When a (10-11)-oriented rhombohedral TiNb4Mo3 surface (R-3m) is calculated with DFT (PBEsol), the workfunction is 3.7 eV.

We ran r2SCAN+rVV10 on monoclinic Te2O5 (P2_1) and found that its formation energy is -1.1 eV/atom.